First-principles data

olivine-type MgLiAsO₄, (201) face | r²SCAN+U (remark: may be polar) | surface energy σ: 1.08 J m⁻²
ZnLuRbSe₃ (Cmcm, No. 63), (041) face | r2SCAN meta-GGA | surface energy σ: 0.41 J m⁻²
GaSm₂LiO (P4/mmm, No. 123), (001) face | r²SCAN+rVV10 | surface energy σ: 1.36 J m⁻²
BaPd2S4 (P21/m), (101) surface | r2SCAN meta-GGA | surface energy σ: 0.33 J m⁻²
InScTe₃ (Cmc2₁, No. 36), (010) face | r²SCAN+rVV10 | surface energy σ: 0.13 J m⁻²
YPo (Fm3̄m, No. 225), (100) face | r2SCAN meta-GGA | surface energy σ: 0.12 J m⁻²
Zn₃Au₂Ca (P6/mmm, No. 191), (101̄1) face | r2SCAN meta-GGA | surface energy σ: 1.10 J m⁻²
SnTiO₄ (Cmmm, No. 65), (130) face | r2SCAN meta-GGA | surface energy σ: 1.31 J m⁻²